First-principles data

[PET-OMat-S (machine-learned potential)] Rb2HfCl4Br2 [C2/m] (remark: without LO-TO splitting): highest zone-center phonon frequency = 300 cm⁻¹